crystal & symmetry & method & min. optical phonon freq. (Γ point) [1/cm] & wavenumber of the highest vibrational mode at the Brillouin zone center with TO–LO splitting [1/cm] \\
\hline
NaPa3O8 & C2/m & r²SCAN+rVV10 & 99 & 673 \\